Calculated properties

r2SCAN+U predicts that FrNiTiOF5 in #74 has a size of the spin moment per nickel atom with spin-orbit interaction included of 1.75 μB.